Computed values

Q: What does DFT (PBEsol) give for (Ca, V)-codoped w-AlN with Ca on 16.7% and V on 8.33% of cation sites (fully relaxed Al<sub>36</sub>Ca<sub>8</sub>V<sub>4</sub>N<sub>48</sub> supercell, one special quasi-random structure) (remark: not checked against measurements)?
A: The a-axis length is 3.225 Å and the lattice constant c is 5.093 Å.

Task: estimate the B2GP-PLYP-D3(BJ)//ωB97X-D3(BJ) result for the gas-phase dissociative electron attachment e⁻ + MoO2Br2 → MoOBr2⁻ + O (remark: not checked against measurements).
Answer: thermochemical threshold at 0 K 4.28 eV

Q: What does PBE0-D3(BJ)//ωB97X-D3(BJ) give for gaseous ZnCl(OCH2CF3) (name: chloro(2,2,2-trifluoroethoxo)zinc) (remark: not checked against measurements)?
A: The vertical ionization energy is 10.42 eV, the adiabatic ionization potential is 10.10 eV, the adiabatic electron affinity EA_ad is 1.16 eV and the vertical detachment energy of the anion is 2.65 eV.

Task: estimate the r2SCAN meta-GGA result for a Pt substitutional on Si (PtSi) in CoSi<sub>2</sub> (Fm-3m) (remark: not checked against measurements).
Answer: relative formation energy of Pt (most stable site = 0) under extreme Co-rich conditions, at which a native defect forms at no energy cost 1.47 eV, relative formation energy of Pt (most stable site = 0) under extreme Si-rich conditions, at which a native defect forms at no energy cost 2.87 eV and ΔE<sub>f</sub> relative to the most stable Pt site (midpoint chemical potentials) 2.17 eV

Task: estimate the DFT (PBEsol) result for the band of the bend of OH bonded to two Al and Hf (the higher in wavenumber of 2 such; one mode per cell) at the reacting site after the step O-H* + HfI4 → O-HfI3* + HI on hydroxyl-covered (0001) face of alpha-Al<sub>2</sub>O<sub>3</sub> with 15.3 bridged OH groups/nm² (1.4 nm² per periodic cell) (remark: such values missed their lab check in r2SCAN+rVV10; the product may have lower forms).
Answer: ν̃_harm 1092 cm-1

Task: estimate the one-shot HSE06 on r2SCAN+rVV10 orbitals and geometries result for a freestanding HfO<sub>2</sub> membrane with (-111) faces and 5 cation layers, derived from the monoclinic P21/c polymorph (equilibrium in-plane lattice, per-area values based on the as-cut area, adsorbate-free) (remark: not checked against measurements; the k-mesh can miss a band edge).
Answer: energy from the valence band maximum to the vacuum level (average of both surfaces) 7.65 eV, average electron affinity (EA) of the top and bottom surfaces 2.25 eV and calculated E<sub>g</sub> (counting any surface states) 5.40 eV

Task: estimate the RPBE//r2SCAN+rVV10 result for the reaction GeH4(g) → GeH3* + H* (dissociative adsorption; GeH3 goes to the Si adatom and H to the Si rest atom) at an adatom and the nearest rest atom (bare Si and bare Si) on bare Si(111)-(2×2) surface with adatoms (in-plane supercell area 1.54 nm²) (remark: not checked against measurements).
Answer: adsorption energy of the reactant before it reacts (negative values mean binding) 0.14 eV and reaction energy ΔE, separated reactants → product -1.53 eV

Task: estimate the TASK on r2SCAN geometries result for heavily cerium-doped β-Ga<sub>2</sub>O<sub>3</sub> (C2/m) with dopants occupying 4.17% of the gallium sites (1.6×10²¹ atoms/cm³) (periodically repeated neutral dopants, site with 6 O neighbors and point symmetry m, r2SCAN lattice constants of the pristine host, no SOC) (remark: not checked against measurements; dopant states pin the Fermi level, so the carrier count is an estimate).
Answer: mean energy of the lowest majority-spin Ce f level in the conduction band (above the valence band edge) 4.53 eV, bottom of the lowest majority-spin Ce f level in the conduction band (above the valence band edge) 4.52 eV, top of the lowest majority-spin Ce f level in the conduction band (above the valence band edge) 4.57 eV, filling of the lowest majority-spin Ce f level in the conduction band 83 % and share on Ce of the lowest majority-spin Ce f level in the conduction band 97 %

Task: estimate the HSE06 hybrid DFT result for a vacancy of C next to a vacancy of Si in 4H-SiC (P63mc) (4H polytype, charge -3, spin 1/2, on the hexagonal site of C and the quasi-cubic site of Si, about Cs symmetry, nucleus: Si with 3 C at 1.87 to 1.90 Å, with the most spin) (remark: the isotropic part lacks core polarization).
Answer: ²⁹Si Fermi contact term -423 MHz and ²⁹Si anisotropic hyperfine parameter b (with A∥ = a + 2b) -49.6 MHz

Q: What does RPBE ΔSCF on r2SCAN+rVV10 geometries give for a Xe atom (no bond to the surface) of reacted XeF2 (split into Xe (with no bond to the surface) and 2 × F (on Mo)) on O(2×1)/Mo(110) with threefold-hollow adsorption at θ_O = 0.5 (at a coverage of 0.89/nm²) (remark: its lab check passed, but had no case like this; other products may be lower)?
A: The Fermi-referenced Xe 3d5/2 XPS binding energy calibrated to a single measured peak is 669.96 eV.

Task: estimate the r2SCAN + transition-state theory with a kT/h prefactor result for a Si dangling bond (backed by three Si, a centre of the Pb family) near the interface of Si<sub>2</sub>N<sub>2</sub>O on (001) silicon (0.8 Å into the Si from interface 1, total charge 0, reaction: Si-H → H in one of that atom's back bonds) (remark: one path at one site in one model; the same calculation in HSE06 missed its lab check).
Answer: log10 of the zero-point-energy-corrected forward reaction frequency in Hz (s⁻¹) at 125 °C -7.8 and log10 of the zero-point-energy-corrected forward reaction frequency in Hz (s⁻¹) at 400 °C 0.9

Q: What does HSE06-D3(BJ)//r2SCAN+rVV10 give for the reaction O-Si(OEt)3* + H2O → O-Si(OH)(OEt)2* + EtOH (co-reactant's ligand exchange; following O-H* + Si(OEt)4 → O-Si(OEt)3* + EtOH; the grafted Si is bonded to one O of the surface) on a-InGaZnO<sub>4</sub> surface, OH coverage 6.9 nm⁻² (in-plane supercell area 1.16 nm²) (remark: not checked against measurements; one patch of a glass that a learned potential made)?
A: The adsorption energy of the reactant before it reacts (negative values mean binding) is -0.88 eV, the ΔE<sub>rxn</sub> from the separated reactants to the separated products is 0.22 eV, the energy change from the separated reactants to the separated products, at the energetically preferred site found is 0.00 eV, the reaction energy from separated reactants to adsorbed products, before desorption is -0.51 eV and the E<sub>des</sub> of the gaseous product is 0.73 eV.